Computed values

Cl on O's site in amorphous InGaZnO4 (cooled at 3 K/ps), at an O site originally bonded to Ga at 1.85 Å, Zn at 1.96 Å, In at 2.16 Å, In at 2.38 Å; HSE06 (relaxed in HSE06) (remark: a learned potential made the glass; not checked against measurements; one site in one model); Fermi level, counted upwards from the conduction band minimum, at which the ion takes two electrons and parts into a neutral O vacancy and a distant ion (charge +1): 0.28 eV